First-principles data

When Ti2SbSe6 (C2/m, no. 12) is calculated with r2SCAN+rVV10, the ρ × λ (worst axis) is 450 ×10⁻¹⁶ Ω m².